Calculated properties

DFT-PBEsol gives Mg4GaPb [Fd-3m, #227] a volume of 24.4 Å³/atom.
DFT-PBEsol predicts that Fe2Ni [P-3m1, #164] (remark: doubtful) has a spin polarisation near the Fermi level of -48.11 %.
mBJ gives CrSi2 [Fddd, #70] a median energy of the optical transitions of 2.477 eV.
DFT-HSE06 predicts that AlBiO3 [C2/m] (+1% biaxial strain in the (001) plane) has an onset of strong absorption (10 per μm) of 4.337 eV, a reflectance at 589 nm of 14.58 %, a refractive index at 589 nm of 2.235, an extinction coefficient at 589 nm of 0.000, a refractive index at 193 nm of 2.639 and an extinction coefficient at 193 nm of 1.353.
MACE-MPA-0 (machine-learned potential) predicts that Sc3C2 [R-3m] has a volume of 16.6 Å³/atom.
DFT (LDA) gives C2H4N2S2 [P2_1/c, #14] (remark: doubtful) a hole mass (harmonic mean over directions) of 2.646 m_e.
DFT-PBEsol predicts that HfZrB [P21/m] (P21/m order with 54% unlike pairs) has a volume of 16.1 Å³/atom.
r2SCAN+D3(BJ) predicts that PdPbS4 [P2/m, #10] (remark: doubtful: it includes the strain energy of another functional's geometry) has an energy of formation of -0.23 eV/atom.
DFT-r2SCAN predicts that Y9ZnGa2 [Cmmm, #65] has a volume of 28.4 Å³/atom.
DFT-r2SCAN predicts that ordered Sn0.5Ge0.5Pb2 [P3m1, #156] has a density of 7.523 g/cm³, a mean distance to the nearest neighbour of 2.864 Å, a lattice constant a of 4.714 Å, a lattice constant c of 23.40 Å and a mean distance from the Pb site to its 4 nearest neighbours of 2.953 Å.
DFT-PBEsol predicts that BaAgNiAl5 [C2/m] has an energy of formation of -0.35 eV/atom.
DFT-HSE06 predicts that KSeO4 [P-1] (+0.75% uniaxial strain along [100]) has a computed smallest direct gap of 5.703 eV, an energy relative to the unstrained cell of -0.001 meV/atom and a uniaxial stress, positive in tension of 0.110 GPa.
DFT-r2SCAN predicts that ordered Cd0.5Hg0.25Zn0.25Te [Pm, #6] has a lattice constant a of 7.483 Å, a lattice constant b of 4.548 Å, a lattice constant c of 7.893 Å, a density of 6.189 g/cm³, a mean distance to the nearest neighbour of 2.749 Å and a β of the conventional cell of 90.03 °.
PBEsol+DMFT predicts that CaPd4O8 [R-3m, #166] has a largest lasting moment of a d shell in the paramagnet of 1.582 μB and a largest instantaneous moment of a d shell of 1.689 μB.
DFT-PBEsol gives GdYO4 [Cm, #8] a volume of 12.9 Å³/atom.
HSEsol gives Pd3Ni3Ag2AuSn6 [R3] (+2% biaxial strain in the (10-10) plane) a volume of 17.8 Å³/atom.
WC predicts that SrAuAl [Pnma] has a density of states within about 0.4 eV of the Fermi level of 0.481 states/eV per atom.
MACE-MPA-0 (machine-learned potential) predicts that Fe2Ni9Sn [P4/mmm, #123] has a lowest optical phonon at the zone centre (negative if imaginary) of 98.36 cm⁻¹.
DFT-r2SCAN predicts that NbIrGa5 [P4/mmm, #123] (pressurized to 15 GPa) has a density of states within about 0.2 eV of the Fermi level of 0.404 states/eV per atom.
DFT-r2SCAN gives Zr3Bi2Sb [Cmcm] a volume of 24.8 Å³/atom.
DFT-r2SCAN gives ordered Mg0.4Cd0.4Zn0.2S [P1, #1] (P1-ordered, unlike-pair fraction 60%) a mean electron mass of 0.23 m_e.
DFT-r2SCAN gives Ti3Pt2NiSi3 [P3m1] (-2% uniaxial strain along [11-20]) a hole mass (harmonic mean over directions) of 1.065 m_e, an energy relative to the unstrained cell of 4.466 meV/atom and a uniaxial stress, positive in tension of -4.279 GPa.
DFT-r2SCAN gives La2SbTe [Fd-3m, #227] (remark: doubtful: it includes the strain energy of another functional's geometry) an energy of formation of -1.72 eV/atom.
DFT-HSE06 gives RbYIn2Br6 [R3, #146] (biaxially strained by +0.8% in the (10-10) plane) a lattice constant c of 21.29 Å, a density of 3.558 g/cm³, a mean distance to the nearest neighbour of 2.953 Å, a shortest distance from In to its first shell of neighbours of 3.231 Å and a longest distance from In to its first shell of neighbours of 3.523 Å.